Simulation summary

Formula; Space group; Case; Method; Result
MoFe3Si2; P4/mmm; +1.6% uniaxial strain along [001], other dimensions held; DFT (LDA); "density of electronic states g(E) within roughly 0.2 eV on either side of the Fermi level 0.605 states/eV per atom; elastic strain energy 3.857 meV/atom; uniaxial tensile stress (negative in compression) 6.893 GPa"
TiAg2In; P2/m; -; BEEF-vdW; "density of electronic states g(E) within roughly 0.2 eV on either side of the Fermi level 0.745 states/eV per atom; average v_F 3.154 10⁵ m/s"
LaHf2In3; P4/mmm; -; DFT (LDA); density of electronic states g(E) within roughly 0.2 eV on either side of the Fermi level 0.841 states/eV per atom
Al₂CuRu; Cm; same cell size and shape as NiCuAl₂; DFT-PBEsol; "density of electronic states g(E) within roughly 0.2 eV on either side of the Fermi level 0.383 states/eV per atom; average v_F 4.299 10⁵ m/s; Drude plasma energy ħω_p averaged over directions 4.358 eV; bulk resistivity × MFP, directional mean 14.77 10⁻¹⁶ Ω m²"
PtPdH₆; R3̄; -; r2SCAN+SOC; density of electronic states g(E) within roughly 0.2 eV on either side of the Fermi level 0.128 states/eV per atom
ZnAu₂Ti; Fm3̄m; -; rev-vdW-DF2; "density of electronic states g(E) within roughly 0.2 eV on either side of the Fermi level 0.547 states/eV per atom; average v_F 4.823 10⁵ m/s"
ZnAuSc₂; P4/mmm; -; DFT-PBEsol; "density of electronic states g(E) within roughly 0.2 eV on either side of the Fermi level 0.544 states/eV per atom; average v_F 3.587 10⁵ m/s; G_H 50.95 GPa; Hill-averaged Young's modulus 131.0 GPa; Drude plasma energy ħω_p averaged over directions 3.442 eV; ab-plane unscreened plasma frequency 2.730 eV"
LaNiGe; P4/nmm; -; r2SCAN+rVV10; density of electronic states g(E) within roughly 0.2 eV on either side of the Fermi level 0.751 states/eV per atom
Sc2ZnAl3; R-3m; -0.75% biaxial strain in the (0001) plane; DFT-HSE06; "density of electronic states g(E) within roughly 0.2 eV on either side of the Fermi level 0.534 states/eV per atom; elastic strain energy 1.377 meV/atom; average of the two in-plane principal stresses (tension taken as positive) -1.639 GPa"
VTiGe; P4/nmm; [001], [110] shear strain component = +3.6%; r2SCAN+SOC; "density of electronic states g(E) within roughly 0.2 eV on either side of the Fermi level 0.533 states/eV per atom; elastic strain energy 5.651 meV/atom; shear stress component 3.362 GPa"
Ag₄PdSc; F4̄3m; -; vdW-DF2; density of electronic states g(E) within roughly 0.2 eV on either side of the Fermi level 0.799 states/eV per atom
In₂AuLaSi; Imm2; -; HISS; density of electronic states g(E) within roughly 0.2 eV on either side of the Fermi level 0.228 states/eV per atom
PtCaN; P4₂/mmc; under biaxial strain of +3% in the (110) plane; mTASK; density of electronic states g(E) within roughly 0.2 eV on either side of the Fermi level 0.254 states/eV per atom
SrBa; Pm-3m; -; r2SCAN+D3(BJ)+SOC; "density of electronic states g(E) within roughly 0.2 eV on either side of the Fermi level 1.429 states/eV per atom; average v_F 2.574 10⁵ m/s"
InZn₃Ca; I4mm; -; PBEsol+SOC; density of electronic states g(E) within roughly 0.2 eV on either side of the Fermi level 0.430 states/eV per atom
Sc2Ru4BCSi2; Amm2; on the lattice of Sc2Co4BCSi2; DFT-r2SCAN; density of electronic states g(E) within roughly 0.2 eV on either side of the Fermi level 0.497 states/eV per atom
ZrTaRh2; P4/mmm; -; optB88-vdW; "density of electronic states g(E) within roughly 0.2 eV on either side of the Fermi level 0.859 states/eV per atom; average v_F 3.340 10⁵ m/s"
AlB₃N₃P; R3m; -; DFT-PBEsol; density of electronic states g(E) within roughly 0.2 eV on either side of the Fermi level 0.091 states/eV per atom
Ta2CrFe; Fm-3m; +1% biaxial strain in the (001) plane; DFT-HSE06; "density of electronic states g(E) within roughly 0.2 eV on either side of the Fermi level 0.198 states/eV per atom; average v_F 5.075 10⁵ m/s; elastic strain energy 4.784 meV/atom; average of the two in-plane principal stresses (tension taken as positive) 5.417 GPa"
TaTiN2; Pmn21; -; DFT-HSE06; density of electronic states g(E) within roughly 0.2 eV on either side of the Fermi level 0.342 states/eV per atom
Ni₂PdWGe₂; P4mm; -; DFT (LDA); density of electronic states g(E) within roughly 0.2 eV on either side of the Fermi level 0.767 states/eV per atom
Mo₄W; R3̄m; -; DFT-PBEsol; density of electronic states g(E) within roughly 0.2 eV on either side of the Fermi level 0.569 states/eV per atom
ZnHf₂N; R3̄m; under biaxial strain of -2.4% in the (0001) plane; DFT-r2SCAN; "density of electronic states g(E) within roughly 0.2 eV on either side of the Fermi level 0.372 states/eV per atom; average v_F 4.970 10⁵ m/s; elastic strain energy 17.28 meV/atom; average of the two in-plane principal stresses (tension taken as positive) -7.550 GPa"
MoNbTa₂P₄; Pmm2; -; rev-vdW-DF2; density of electronic states g(E) within roughly 0.2 eV on either side of the Fermi level 0.358 states/eV per atom